Computed values

monoclinic ordered Hf0.5Zr0.5S3 in Pm | MACE-MPA-0+D3(BJ) (machine-learned potential) | energy relative to the composition-weighted average of HfS3 and ZrS3 in their P21/m forms 0.708 meV atom⁻¹